formula, space group, case, method, remark, result
"SiO₂(101) (α-cristobalite, single SiOH: 4.9 nm⁻²)", -, "C atom (in C16H41N4Nb; bonded to 2 H, N and C; C-N 1.50 Å, C-C 1.51 Å) of reacted Nb(NtBu)(NEt2)3 (turned into C16H41N4Nb (with H2 from the slab, on O)), adsorbed at a surface density of 0.61 × 10¹⁴ per cm²", PBEsol ΔSCF on r²SCAN+rVV10 geometries, not checked against measurements; other products may be lower, "core-level C 1s binding-energy shift (relative to C bonded to 2 H, N and C in gaseous Nb(NtBu)(NEt2)3, a mean over 6 such atoms) -0.03 eV"
the aqueous equilibrium [As(C2O4)(OH)4]⁻ + C2H2O4 ⇌ [As(C2O4)2(OH)2]⁻ + 2 H2O, -, "ligand, in any protonation state: oxalate", r²SCAN-D4/SMD//B3LYP-D4 with 12 explicit outer waters, "not checked against measurements, and ωB97M-V/SMD's mean absolute error on binding constants is 2.5 log units", log K_eq at 25 °C -1.9
unsupported 6-cation-layer (100) slab cleaved from ferroelectric o-HfO₂ (Pca21), -, "polarization along c, 1×2 supercell, unpassivated, 1 Zr on Hf sites per 51 Å², in the central layers", one-shot HSE06 on r²SCAN+rVV10 orbitals and geometries, not checked against measurements, solution energy (taking up monoclinic ZrO2 and giving off monoclinic HfO2) -0.023 eV per Zr
gallium phosphide, -, "defect pair of Zn replacing Ga and a P vacancy defect (ZnGa–VP), charge +1, spin 1/2, about C3v symmetry, nucleus: P with 4 Ga at 2.36 Å, 5.8 Å from the atom with the most spin, mean of 3 alike", PBEsol on HSE06 geometries, this charge is never the stable one; the isotropic part lacks core polarization; in a test radical the isotropic part was over 25% off the all-electron value, isotropic component of the phosphorus-31 hyperfine tensor 14.1 MHz; b(³¹P) (A∥ = a + 2b) 3.50 MHz
monoclinic zirconium dioxide, P2₁/c, "Co replacing Zr (CoZr), charge -2, spin 3/2, about C1 symmetry, nucleus: Co with 6 O at 2.06 to 2.32 Å, part of the defect and with the most spin", r²SCAN on HSE06 geometries, -, spin density integrated over the atom's Voronoi cell 2.706 electrons
(0001) LaF₃, -, "ligand transfer F* + GaCl3 → Cl* + GaFCl2, which hands Cl to a top La atom (originally bonded to 9 F), surface area of 1.33 nm² per cell", r²SCAN+rVV10, this method missed its lab check on barriers; a higher saddle may lie on the way; a lower path may exist, "energy barrier from the adsorbed state 1.08 eV; transition-state energy relative to the separated reactants -0.68 eV; barrier for the reverse step, starting from the adsorbed products 0.30 eV"
sinoite (disilicon dinitride oxide), -, "defect pair of B replacing Si and a N-on-O antisite defect (BSi–NO), charge 0, spin 1, about C1 symmetry, nucleus: N with 3 Si at 1.71 to 1.73 Å, 2.79 Å from the atom with the most spin", DFT-HSE06, -, isotropic hyperfine parameter A_iso of ¹⁴N 2.65 MHz; dipolar hyperfine coupling T of ¹⁴N (A∥ = A_iso + 2T) 1.16 MHz; ¹⁴N NQCC -2.18 MHz; asymmetry of the EFG tensor 0.11; spin density integrated over the atom's Voronoi cell 0.038 electrons; PAW-sphere s spin population of the atom 0.002 electrons
"dimerized Si(100) (2×1) fully covered by OH/H pairs, one per dimer, with the OH groups in line along one side of the row", -, "N atom (in C11H24N3Zr; bonded to 2 C and Zr; accepting an H bond from O; one of 2 alike) of reacted ZrCp(NMe2)3 (turned into C11H24N3Zr (with H from the slab, on O)), adsorbed at a surface density of 0.85 × 10¹⁴ per cm²", PBEsol ΔSCF on r²SCAN+rVV10 geometries, "not checked against measurements; the surface is metastable, as it has a lower form; other products may be lower", shift in N 1s binding energy from N bonded to 2 C and Zr in gas-phase ZrCp(NMe2)3 (mean over 3 atoms) -0.74 eV
Zr substituting for one Rh atom at a depth of 5.2 Å in Rh(110), -, -, rev-vdW-DF2, this method missed its lab check on pure metals, substitution energy of Zr for Rh relative to bulk Zr and bulk Rh -2.19 eV
In-Ga-O in the amorphous phase (In:Ga at. ratio 1:5), -, "Ga atom (bonded to 4 O; 3.50 Å from the defect) at interstitial H (charge -1; as a hydroxyl; nearest metals Ga at 2.2 Å, In at 2.6 Å, Ga at 2.8 Å, Ga at 2.8 Å and Ga at 3.1 Å)", LAK on r²SCAN geometries, "such values missed their lab check; a learned potential made the glass; metals trap two of the electrons, and in HSE06 such forms are almost never as stable as charge +1; includes a lasting rearrangement of the glass", nuclear quadrupole coupling constant C_Q of ⁷¹Ga 21.4 MHz
zinc selenide, -, "Ge replacing Zn (GeZn), charge q = 0, n_def = 1×10²⁰ cm⁻³", HSE06 (partly with r²SCAN force constants) + T-matrix and Boltzmann transport, "the same calculation in r2SCAN missed its lab check; from a small supercell, whose images affect the defect strongly", lattice thermal conductivity at 300 K with defect scattering from the mass difference only 17.5 W/mK; κ_lat at 300 K with the defect modeled as a pure force-constant perturbation 10.0 W/mK
bare 4H-polytype SiC(112̄0), -, "N atom (in C4H12NSi; bonded to 2 C and Si, and to Si of the surface) of reacted SiMe3(NMe2) (split into C4H12NSi (on C and Si) and CH3 (on Si)), adsorbed at a surface density of 0.93 × 10¹⁴ per cm²", HSE06 ΔSCF on r²SCAN+rVV10 geometries, not checked against measurements; other products may be lower, N 1s CLS (reference: N bonded to 2 C and 1 Si in gaseous TMSDMA) 1.89 eV